Simulation summary

When Sn2AuCuSb2 [P-4m2] is calculated with AM05, the mixing energy relative to AuSnSb and CuSnSb in the F-43m structure is 9.673 meV atom⁻¹.